Simulation summary

1. tetragonal LiZrGa (P4/nmm): r²SCAN bulk elastic modulus 70 GPa
2. hexagonal Sc2(SeO3)3 (P63/m): r²SCAN theoretical density 3.51 g cm⁻³, energy relative to competing phases -32 meV per atom, cohesion energy 4.88 eV atom⁻¹
3. MgNi4As2 (P42/mnm): r²SCAN formation enthalpy -0.32 eV atom⁻¹
4. tetragonal Tl2TeBr4 (I4/mmm): r2SCAN+rVV10 calculated bandgap energy 1.54 eV